intermetallic Ni2Pt2Cu3 in C2/m by r²SCAN → elastic constant (C46) 0.4 GPa
manganese tin oxide Mn2Sn3O8 in C2/m by r2SCAN+U → elastic constant (C46) -9.3 GPa
intermetallic Sc3WMn8 in P1 by r²SCAN → elastic constant (C24) -4.5 GPa, elastic constant (C25) -2.8 GPa, elastic constant (C26) -3.0 GPa, elastic constant (C34) 2.5 GPa, elastic constant (C35) 3.8 GPa, elastic constant (C36) 2.1 GPa
YMg11Cu in C2/m by r²SCAN → elastic constant (C11) 90.2 GPa, elastic constant (C12) 20.0 GPa, elastic constant (C13) 21.6 GPa, elastic constant (C22) 84.2 GPa, elastic constant (C23) 31.8 GPa, elastic constant (C33) 83.1 GPa
lanthanum zinc silicide La3Zn2Si2 in Immm by r²SCAN → elastic constant (C44) 34.4 GPa, elastic constant (C55) 40.6 GPa, elastic constant (C66) 53.6 GPa
intermetallic Y12Ni6Au in Im-3 by r²SCAN → elastic constant (C11) 83.9 GPa, elastic constant (C12) 45.0 GPa, elastic constant (C44) 20.1 GPa
NiN2S2 in C2/m by r2SCAN+rVV10 (remark: elastically unstable) → elastic constant (C44) -0.8 GPa, elastic constant (C55) 3.5 GPa, elastic constant (C66) 35.4 GPa, elastic constant (C15) 2.7 GPa, elastic constant (C25) -1.8 GPa, elastic constant (C35) -1.0 GPa
MgPt3(SO4)6 in R3 by r²SCAN → elastic constant (C11) 91.9 GPa, elastic constant (C12) 30.0 GPa, elastic constant (C13) 36.4 GPa, elastic constant (C33) 70.6 GPa, elastic constant (C44) 39.0 GPa, elastic constant (C14) -2.9 GPa